First-principles data

According to r2SCAN meta-GGA, the O_C-Sc_Si complex in 4H-silicon carbide (4H polytype, +1 charge state, C site with 4 Si neighbors at 1.88–1.90 Å and Si site with 4 C neighbors at 1.88–1.89 Å) (remark: such values missed their lab check) has a Si 2p initial-state CLS (binding-energy scale, perfect-crystal reference) of one atom at a distance of 2.3 Å from the defect centre of 1.46 eV, a ΔEB(Si 2p) relative to the perfect crystal (initial state, mean of 2 atoms 2.4 Å from the defect centre) of 1.46 eV, an initial-state C 1s core-level binding energy shift relative to the pristine crystal, averaged over 2 atoms at 2.7 Å from the defect center (lower value of 2 inequivalent site types at that distance) of -0.52 eV, an initial-state C 1s core-level binding energy shift relative to the pristine crystal for an atom 2.7 Å from the defect center (higher value of 2 inequivalent site types at that distance) of -0.45 eV, a C 1s initial-state CLS (binding-energy scale, perfect-crystal reference) of one atom at a distance of 2.8 Å from the defect centre of 0.98 eV and a ΔEB(C 1s) relative to the perfect crystal (initial state, mean of 2 atoms 3.1 Å from the defect centre) of 0.78 eV.
According to r2SCAN meta-GGA, the La_Zr-H_i complex in zirconium silicate [I4_1/amd] (net charge 0 e) (remark: such values missed their lab check; the frozen core may make Si's shifts 10 to 20% too large) has a Si 2p initial-state CLS (binding-energy scale, perfect-crystal reference) of one atom at a distance of 2.3 Å from the defect centre of 0.38 eV and a Si 2p initial-state CLS (binding-energy scale, perfect-crystal reference) of one atom at a distance of 2.9 Å from the defect centre of -0.09 eV.